With transition-state theory on RPBE with r2SCAN+rVV10's prefactor, we obtain for a lone Co adatom on two epitaxial Zn monolayers strained to the in-plane lattice of the underlying Cu(111) (remark: not checked against measurements; the added element's arrangement is assumed; only a scale, as the barrier is under 3 kT) a rate constant k_hop(400 °C) per path, easiest direction of 1.7e+11 s⁻¹.
With transition-state theory on r2SCAN+rVV10, we obtain for Zn_1 on Ru(0001) (remark: this method missed its lab check on barriers; the program warned about an electronic state; only a scale, as the barrier is under 3 kT) a rate constant k_hop(250 °C) per path, easiest direction of 2e+11 s⁻¹ and a rate constant k_hop(400 °C) per path, easiest direction of 3.3e+11 s⁻¹.
With transition-state theory on PBEsol with r2SCAN+rVV10's prefactor, we obtain for H_1 on Pt(100) (remark: the same calculation in r2SCAN+rVV10 missed its lab check on barriers) a rate constant k_hop(25 °C) per path, easiest direction of 2.2e+09 s⁻¹, a rate constant k_hop(100 °C) per path, easiest direction of 1.5e+10 s⁻¹, a rate constant k_hop(250 °C) per path, easiest direction of 1.3e+11 s⁻¹ and a rate constant k_hop(400 °C) per path, easiest direction of 4.6e+11 s⁻¹.
With transition-state theory on r2SCAN+rVV10, we obtain for a single Ni adatom on Ag(100) (remark: this method missed its lab check on barriers) a rate constant k_hop(25 °C) per path, easiest direction of 1.2 s⁻¹, a rate constant k_hop(100 °C) per path, easiest direction of 400 s⁻¹, a rate constant k_hop(250 °C) per path, easiest direction of 300000 s⁻¹ and a rate constant k_hop(400 °C) per path, easiest direction of 1.2e+07 s⁻¹.